clean Ru(0001) surface, reaction MoCl5 → MoCl4* + Cl* at a full inhibitor layer of (dimethylamino)trimethylsilane (bound by SiMe3(NMe2) → SiC5H14N* + ½ H2; 1.9 per nm²), A = 1.57 nm² per cell by r2SCAN+rVV10 (remark: not checked against measurements; the inhibitors move aside, over an unknown barrier) => saddle-point energy relative to the isolated reactants -5.05 eV, reaction barrier from the adsorbed state 0.10 eV, ΔE$_{TS}$ = E$_{TS}$(with inhibitor) − E$_{TS}$(without inhibitor), best site on each surface 0.77 eV, reaction energy to the adsorbed products, relative to the separated reactants -5.49 eV
amorphous SiO$_2$ surface with an OH density of 4.1 nm⁻², reaction O-H* + MoO2Cl2 → O-MoO2Cl* + HCl at a full inhibitor layer of pyridine (bound by pyridine → pyridine*; 2.1 per nm²), less one molecule per cell,, A = 1.45 nm² per cell by rev-vdW-DF2//r2SCAN+rVV10 (remark: not checked against measurements; one patch of a glass that a learned potential made; the slab has a lower form) => saddle-point energy relative to the isolated reactants -0.05 eV, reaction barrier from the adsorbed state 0.93 eV, reaction energy to the adsorbed products, relative to the separated reactants -0.20 eV, overall reaction energy, separated reactants to separated products 0.06 eV
amorphous Al$_2$O$_3$ surface with an OH density of 7.2 nm⁻², reaction [C2H3O2]* + Mo(PhEt)2 → [C2H3O2]Mo(PhEt)* + PhEt (Mo(PhEt)2 = bis(ethylbenzene)molybdenum) at a full inhibitor layer of acetic acid (bound by AcOH + OH* → C2H3O2* + H2O; 5.4 per nm²), less one molecule per cell,, A = 1.11 nm² per cell by HSE06-D3(BJ)//r2SCAN+rVV10 (remark: not checked against measurements; a higher saddle may lie on the way; an unconfirmed saddle; one patch of a glass that a learned potential made; the reference layer relaxed to a lower form; the slab has a lower form) => saddle-point energy relative to the isolated reactants 0.93 eV, reaction barrier from the adsorbed state 1.64 eV
a-Si$_3$N$_4$ surface bearing 4.3 NH$_2$ groups and 4.3 NH groups per nm², reaction Mo(CO)6 → Mo(CO)5* + CO at a full inhibitor layer of 2,2,6,6-tetramethyl-3,5-heptanedione (enol) (bound by Hthd + NH2* → C11H19O2* + NH3; 1.7 per nm²), A = 1.16 nm² per cell by r2SCAN+rVV10 (remark: not checked against measurements; from a constrained structure, not a true saddle; its edge-sharing tetrahedra may be unusually reactive; one patch of a glass that a learned potential made; the slab has a lower form) => saddle-point energy relative to the isolated reactants 5.11 eV, reaction barrier from the adsorbed state 5.53 eV, ΔE$_{TS}$ = E$_{TS}$(with inhibitor) − E$_{TS}$(without inhibitor), best site on each surface 4.57 eV
amorphous HfO2 with 6.7 OH per nm², reaction O-[C4H12NSi]* + Hf(MeCp)2Me2 → O-Hf(MeCp)2Me* + [C4H12NSi]Me (Hf(MeCp)2Me2 = dimethylbis(methylcyclopentadienyl)hafnium) at a full inhibitor layer of bis(dimethylamino)dimethylsilane (bound by SiMe2(NMe2)2 + H* → SiC4H12N* + C2H7N; 1.7 per nm²), less one molecule per cell,, 1.19 nm² cell by optB88-vdW//r2SCAN+rVV10 (remark: not checked against measurements; an unconfirmed saddle; one patch of a glass that a learned potential made; other bonds change too) => saddle-point energy relative to the isolated reactants 1.39 eV, reaction barrier from the adsorbed state 2.95 eV
clean W(110) surface, reaction [C6H13S]* + Hf(NMe2)4 → NMe2* + [C6H13S]Hf(NMe2)3 (Hf(NMe2)4 = tetrakis(dimethylamido)hafnium) at a full inhibitor layer of hexanethiol (bound by HexSH → C6H13S* + ½ H2; 6.1 per nm²), A = 1.48 nm² per cell by r2SCAN+rVV10 (remark: not checked against measurements; from a constrained structure, not a true saddle) => saddle-point energy relative to the isolated reactants 10.88 eV, reaction barrier from the adsorbed state 11.32 eV